## Rb4I3BrF4 (Amm2)
DFT-HSE06 results
enthalpy of mixing ΔH_mix from the I4/mmm end members RbIF and RbBrF: -8.791 meV atom⁻¹

## Rb2IBrF2 (#63)
HSEsol results
remark: doubtful: it includes the strain energy of another functional's geometry
enthalpy of mixing ΔH_mix from the I4/mmm end members RbIF and RbBrF: -16.58 meV atom⁻¹